Simulation summary

| compound | space group | case | functional | result |
|---|---|---|---|---|
| trigonal TaWSe₂Te₂ | P3m1 | +1.5% (0001) biaxial strain, out-of-plane dimension fixed | PBE+D3(BJ) | ΔE vs. the undeformed cell 3.582 meV/atom; mean in-plane normal stress in the tension-positive convention 2.056 GPa |
| ZrPtS₄ | - | sheet, ΔL/L_0 = +2% along the in-plane direction orthogonal to a shortest lattice vector, other dimensions clamped | GFN1-xTB (tight binding) | ΔE vs. the undeformed cell 1.773 meV/atom; uniaxial membrane stress (negative in compression) 0.783 N/m |